According to r²SCAN, GeLa2N2Rh2Si [Imma] (under 5 GPa pressure) has a longest Si–X distance (X = first-shell neighbor) of 1.756 Å and a volume change of -3.073 %.
According to r²SCAN, high-temperature BaO3Si (-2.4% equibiaxial strain in (100)) has a longest Si–X distance (X = first-shell neighbor) of 1.671 Å and an out-of-plane strain ε⊥ for the (100) orientation of 1.521 %.